First-principles data

LaErIr2Al (No. 5) / PBEsol / lattice parameter b 8.693 Å / cell parameter along the c axis 4.090 Å / mass density 11.57 g/cm3 / ⟨d_NN⟩ 2.719 Å / average bond length from Er to its 15 closest atoms 3.305 Å
Zr2AuAg (P4/mmm), on the lattice of Zr2AuZn / LDA / DOS near E_F (about ±0.2 eV) 1.013 states/eV per atom / average Fermi velocity 4.565 10⁵ m/s